Computed values

According to PBE, Cu2PdSc in P4/mmm, no. 123 (remark: doubtful: it includes the strain energy of another functional's geometry) has an E_form of -0.33 eV per atom. At the rev-vdW-DF2 level, V2S3Te in P3m1 shows an E_form of -0.83 eV per atom. At the LDA level, rhombohedral tetraboron carbide shows an E_form of -0.03 eV per atom. When it is measured, the formation enthalpy is -17.1 kcal/mol (298 K). At the r2SCAN level, CrCuSeTe in P3m1, no. 156 (remark: doubtful: it includes the strain energy of another functional's geometry) shows an E_form of -0.33 eV per atom. According to r2SCAN+rVV10, CGe3Si2Sn2 in Pm, no. 6 (remark: doubtful: it includes the strain energy of another functional's geometry) has an E_form of 0.23 eV per atom. According to PBEsol, NbWO5 in Pmmm (remark: doubtful) has an E_form of -2.43 eV per atom. At the PBE level, Ge4Mn3Pr2 in P21/c, no. 14 shows an E_form of -0.34 eV per atom. At the PBEsol level, Se5TaV in Pm, no. 6 shows an E_form of -0.36 eV per atom. At the rev-vdW-DF2 level, BInNSb in P3m1, no. 156 shows an E_form of 0.55 eV per atom. At the PBE level, N2NbTi in P4/mmm, no. 123 shows an E_form of -1.35 eV per atom. According to PBE, B6Co13Fe8Sm2 in Fm-3m, no. 225 has an E_form of -0.12 eV per atom. At the vdW-DF-cx level, HfNTi in Cmmm, no. 65 (remark: doubtful: it includes the strain energy of another functional's geometry) shows an E_form of -1.56 eV per atom. At the PBE level, Al2LuO6Sc in P4/mmm, no. 123 shows an E_form of -3.00 eV per atom. According to r2SCAN+rVV10, Mn3O6W in R3, no. 146 (remark: doubtful: it includes the strain energy of another functional's geometry) has an E_form of -2.19 eV per atom. According to r2SCAN, Co3Ni2Si10 in Immm has an E_form of -0.43 eV per atom. At the PBE level, AlGaMg2O8Sc2 in Pm, no. 6 (remark: doubtful: it includes the strain energy of another functional's geometry) shows an E_form of -2.86 eV per atom.